First-principles data

| Crystal | Symmetry | Theory | Result |
|---|---|---|---|
| Fe<sub>3</sub>RuTa<sub>2</sub> | P6<sub>3</sub>/mmc, #194 | MACE-MPA-0 (machine-learned potential) | Voigt–Reuss–Hill shear modulus 66.14 GPa; Young's modulus (Voigt–Reuss–Hill average) 179.1 GPa; C11 297.5 GPa; C12 153.1 GPa; C13 151.3 GPa; C33 333.0 GPa |
| Al<sub>3</sub>Ga<sub>3</sub>SbP<sub>2</sub>As<sub>3</sub> | Cm, #8 | GFN1-xTB (tight binding) | Voigt–Reuss–Hill shear modulus 28.48 GPa; Young's modulus (Voigt–Reuss–Hill average) 73.83 GPa; highest Γ-point phonon frequency of the simulation cell 374.8 cm^-1; ν<sub>H</sub> 0.296; empirically estimated Vickers hardness 4.300 GPa; polycrystalline longitudinal sound velocity 4.838 km s⁻¹ |
| AuPt<sub>2</sub>Fe | R-3m, #166 | EAM (force field) | Voigt–Reuss–Hill shear modulus 45.09 GPa; Young's modulus (Voigt–Reuss–Hill average) 126.3 GPa; C11 334.1 GPa; C12 206.7 GPa; C13 163.4 GPa; C33 229.8 GPa |
| MnCaF<sub>6</sub> | Fm-3m, #225 | PET-OMat-S (machine-learned potential) | Voigt–Reuss–Hill shear modulus 26.35 GPa; Young's modulus (Voigt–Reuss–Hill average) 68.89 GPa; C11 153.9 GPa; C12 12.46 GPa; C44 11.60 GPa; ν<sub>H</sub> 0.307 |
| MoZrO<sub>4</sub> | I4<sub>1</sub>/amd, #141 | MACE-MPA-0 (machine-learned potential) | Voigt–Reuss–Hill shear modulus 105.8 GPa; Young's modulus (Voigt–Reuss–Hill average) 278.8 GPa; C11 531.8 GPa; C12 115.9 GPa; C13 115.9 GPa; C33 543.9 GPa |
| Hf2ZrCrN4 | Pmmm | PET-OMat-S (machine-learned potential) | Voigt–Reuss–Hill shear modulus 125.6 GPa; Young's modulus (Voigt–Reuss–Hill average) 323.4 GPa; ν<sub>H</sub> 0.287; polycrystalline longitudinal sound velocity 6.391 km s⁻¹; polycrystalline transverse sound velocity 3.491 km s⁻¹; Debye temperature (elastic) 518.0 K |
| Sn<sub>3</sub>CdSe<sub>4</sub> | P4/mmm, #123 | PET-MAD-S 1.6 (machine-learned potential) | Voigt–Reuss–Hill shear modulus 24.50 GPa; Young's modulus (Voigt–Reuss–Hill average) 63.64 GPa; C11 84.38 GPa; C12 48.41 GPa; C13 23.35 GPa; C33 115.7 GPa |
| Sc<sub>3</sub>C | R-3m, #166 | MACE-MPA-0 (machine-learned potential) | Voigt–Reuss–Hill shear modulus 31.70 GPa; Young's modulus (Voigt–Reuss–Hill average) 81.06 GPa; C11 155.8 GPa; C12 45.03 GPa; C13 26.09 GPa; C33 78.73 GPa |
| ordered Hf<sub>0.25</sub>Zr<sub>0.75</sub>Cl<sub>2</sub> | Cm, #8 | MACE-MPA-0+D3(BJ) (machine-learned potential) | Voigt–Reuss–Hill shear modulus 17.03 GPa; Young's modulus (Voigt–Reuss–Hill average) 44.17 GPa; highest Γ-point phonon frequency of the simulation cell 303.3 cm^-1; ΔH<sub>mix</sub> relative to ZrCl<sub>2</sub> (Fmm2) and HfCl<sub>2</sub> (Fmm2) -2.742 meV per atom; ν<sub>H</sub> 0.297 |
| zinc-blende AlP | F-43m, #216 | HSE06 | Voigt–Reuss–Hill shear modulus 51.49 GPa; Young's modulus (Voigt–Reuss–Hill average) 130.0 GPa; C11 138.2 GPa; C12 67.64 GPa; C44 66.35 GPa; ν<sub>H</sub> 0.262 |
| Hg<sub>3</sub>SSe<sub>2</sub> | Cc, #9 | Stillinger-Weber (force field) | Voigt–Reuss–Hill shear modulus 20.43 GPa; Young's modulus (Voigt–Reuss–Hill average) 54.72 GPa; ν<sub>H</sub> 0.339; polycrystalline longitudinal sound velocity 3.221 km s⁻¹; polycrystalline transverse sound velocity 1.589 km s⁻¹; Debye temperature (elastic) 176.9 K |
| MgTl2SiTe4 | I-42m | HSE06 | Voigt–Reuss–Hill shear modulus 10.70 GPa; Young's modulus (Voigt–Reuss–Hill average) 27.50 GPa; C11 31.98 GPa; C12 14.47 GPa; C13 12.10 GPa; C33 54.84 GPa |
| Al<sub>4</sub>GaLa<sub>3</sub>O<sub>12</sub> | Cm, #8 | MACE-MPA-0+D3(BJ) (machine-learned potential) | Voigt–Reuss–Hill shear modulus 52.46 GPa; Young's modulus (Voigt–Reuss–Hill average) 136.2 GPa; highest Γ-point phonon frequency of the simulation cell 770.0 cm^-1; ν<sub>H</sub> 0.298; polycrystalline longitudinal sound velocity 6.079 km s⁻¹; polycrystalline transverse sound velocity 3.260 km s⁻¹ |
| BiAu<sub>2</sub>Pt<sub>2</sub>Ba<sub>2</sub>AsSb<sub>2</sub> | Pm, #6 | PET-OMat-S (machine-learned potential) | Voigt–Reuss–Hill shear modulus 26.42 GPa; Young's modulus (Voigt–Reuss–Hill average) 70.23 GPa; highest Γ-point phonon frequency of the simulation cell 172.4 cm^-1; ΔH<sub>mix</sub> relative to BaPtAuBiSb (P21/m) and BaPtAuAsSb (P21/m) 6.063 meV per atom; ν<sub>H</sub> 0.329; polycrystalline longitudinal sound velocity 3.181 km s⁻¹ |
| AlGa<sub>2</sub>N<sub>2</sub>P | P6<sub>3</sub>mc, #186 | PET-MAD-S 1.6 (machine-learned potential) | Voigt–Reuss–Hill shear modulus 74.08 GPa; Young's modulus (Voigt–Reuss–Hill average) 189.4 GPa; C11 228.2 GPa; C12 89.04 GPa; C13 87.94 GPa; C33 305.1 GPa |
| SnIn<sub>2</sub>Au<sub>4</sub>Sb | I4/mmm, #139 | MACE-MPA-0 (machine-learned potential) | Voigt–Reuss–Hill shear modulus 10.13 GPa; Young's modulus (Voigt–Reuss–Hill average) 28.75 GPa; C11 107.6 GPa; C12 34.91 GPa; C13 34.04 GPa; C33 110.7 GPa |